Calculated properties

compound, symmetry, case, theory, result
Fe4Co3, "R3, no. 146", pressurized to 10 GPa, PBEsol, density of states within about 0.2 eV of the Fermi level 1.454 states/eV per atom; spin polarisation near the Fermi level -1.77 %; largest spin moment on one atom 2.231 μB
Bi2TiAlO6, "R3, no. 146", -, PBEsol, density of states within about 0.2 eV of the Fermi level 0.332 states/eV per atom